Calculated properties

r2SCAN predicts that tetragonal TiVSb in I4/mmm, No. 139 has an average QTAIM charge of Ti of 1.13 e, an average QTAIM charge of V of 0.43 e and an average QTAIM charge of Sb of -1.56 e.